| compound | space group | theory | remark | result |
|---|---|---|---|---|
| Sr2Ca3Sb3 | P6_3/mcm | r2SCAN+rVV10 | - | Sr 4d projected DOS at the Fermi level (states/eV per Sr atom) 0.066; Ca 3d projected DOS at the Fermi level (states/eV per Ca atom) 0.15; Sb 5s projected DOS at the Fermi level (states/eV per Sb atom) 0.006; Sb 5p projected DOS at the Fermi level (states/eV per Sb atom) 0.022 |
| YMgZn4 | P6/mmm | DFT-r2SCAN | metallic, and in good metals electrons carry most of the heat | K/μ 1.66; longitudinal acoustic velocity 4.81 km s⁻¹; transverse elastic wave velocity vt 2.78 km s⁻¹; mean acoustic wave velocity 3.08 km s⁻¹; Debye temperature 349 K; minimum lattice contribution to the thermal conductivity 0.83 W/mK |
| HfCoAl4 | Pmma | DFT-r2SCAN | - | ΔHf -0.35 eV atom⁻¹ |
| Sc2Te3 | R-3m | r2SCAN+rVV10 | - | ⟨q_Bader⟩(Sc) 1.67 e; ⟨q_Bader⟩(Te) -1.11 e |
| Sr3Lu(BO3)3 | R-3 | r2SCAN shifted to the HSE06 gap | - | RI (long-wavelength limit) 1.73; electronic dielectric constant 2.98; n(589 nm) 1.74; optical birefringence (λ → ∞) 0.012; refractive-index anisotropy at 589 nm 0.012; Abbe value 63 |
| Li2PdO2 | Immm | DFT-r2SCAN | - | hole effective mass along the a axis 1.4 m_0; c-axis hole mass mh,c 2.6 m_0; mh* (∥ b) 8.5 m_0 |
| HfTi3Ru2 | P4/mmm | DFT-r2SCAN | - | wavelength of the reflectance dip 490 nm; reflectivity at the bottom of the spectral dip 53 % |
| NaLi2ScBr6 | C2 | r2SCAN+rVV10 | - | mean Na Bader volume 9.3 Å^3; mean Li Bader volume 3.8 Å^3; mean Sc Bader volume 10.3 Å^3; mean Br Bader volume 38.6 Å^3 |
| PdPt3Zn4 | I4/mmm | DFT-r2SCAN | - | ΔHf -0.63 eV atom⁻¹ |
| Sc2Pd5Au5 | C2/m | DFT-r2SCAN | - | CIE 1976 lightness 79; color coordinate a* 1; b* value -1; CIELAB chroma C* 1 |
| LiCo5S8 | F-43m | DFT-r2SCAN | - | N(EF) 0.37 per eV per atom |
| BaRuGa2Al | P4/mmm | DFT-r2SCAN | - | mean Ba Bader volume 27.2 Å^3; mean Ru Bader volume 28.5 Å^3; mean Ga Bader volume 21.2 Å^3; mean Al Bader volume 14.4 Å^3 |